Computed values

[optB88-vdW//rev-vdW-DF2] RuO₄/HCHO process for Ru, RuO₄(g) + 4 HCHO(g) → Ru(s) + 4 CO₂(g) + 4 H₂(g) (remark: this method missed its lab check, putting depositions too far uphill): reaction energy from total electronic energies = -7.65 eV, reaction free energy at 200 °C with each gas at 1 bar = -9.45 eV, reaction free energy at 300 °C with each gas at 1 bar = -9.73 eV, reaction free energy at 400 °C with each gas at 1 bar = -10.03 eV
[optB88-vdW//rev-vdW-DF2] the reaction MoI4(g) → Mo(s) + 2 I2(g) (remark: this method missed its lab check, putting depositions too far uphill): reaction energy from total electronic energies = 1.18 eV, reaction free energy at 200 °C with each gas at 1 bar = 0.69 eV, reaction free energy at 300 °C with each gas at 1 bar = 0.59 eV, reaction free energy at 400 °C with each gas at 1 bar = 0.50 eV